An N atom (in a molecule with no bond to the surface; bonded to 3 H; accepting an H bond from O, donating an H bond to O) of intact adsorbed NH3 on SiO2(101) (α-cristobalite, OSiMe3: 2.4 nm⁻², OH: 2.4 nm⁻²) (coverage 0.61 per nm²) was studied in HSE06 ΔSCF on r2SCAN+rVV10 geometries (remark: its lab check passed, but had no case like this; one of several forms of this termination), where its N 1s BE (vs. E_vac of the adsorbate-free surface, one-point calibration to experiment) equals 404.47 eV.